DFT results

Pb6CdTe7 (I4/mmm), Ag substituting for Pb (site 2 of 3), 1 in 12 by r2SCAN => lattice constant a 4.542 Å, lattice constant c 45.02 Å, mean distance from the doped site to its 6 nearest neighbours 3.188 Å, change in volume per atom -2.171 %
tetragonal intermetallic YCuBi2(100) surface (P4/nmm), 9.0 Å slab by PBEsol => theoretical band gap 0.00 eV
SrO3 (Aea2), (100) surface, 8.8 Å film by mBEEF (remark: doubtful: it includes the strain energy of another functional's geometry) => surface energy 0.53 J/m2
orthorhombic RbNaMgCdBi2 (Pmm2) by SCAN => volume 33.6 Å³/atom
monoclinic lithium lead sulfide (Li2Pb2S3) (C2/m) by r2SCAN => bulk modulus 29 GPa
CaInClBr2 (Cmcm), (100) surface, 8.5 Å film by HISS => theoretical band gap 3.78 eV
orthorhombic gallium aluminum phosphide (GaAl2P3) (C222_1), (110) face, 10.4 Å slab by HSE06 => theoretical band gap 1.47 eV
ZrCu2Si2 (I4/mmm), (100) surface, 5.6 Å film by r2SCAN => surface energy 1.87 J/m2
trigonal Ti3Cr3CN5 (P3m1), B_N (site 1 of 5), 1 out of 20 by r2SCAN (remark: not the ground state) => density of states within about 0.4 eV of the Fermi level 0.355 states/eV per atom, spin polarisation near the Fermi level 38.07 %, largest spin moment on one atom 2.598 μB
monoclinic silver rhodium fluoride (AgRhF4) (P2_1/c), V_Rh^{0}, 24-atom supercell, elemental reference states by PBEsol (remark: doubtful) => formation energy 1.95 eV
rhombohedral Sn2Si4CGe5 (R3) by HSE06 (remark: doubtful: it includes the strain energy of another functional's geometry) => formation energy 0.25 eV/atom
BaPt3 (R-3m), (10-10) surface, 6.6 Å film by HSE06 => density of states within about 0.2 eV of the Fermi level 0.382 states/eV per atom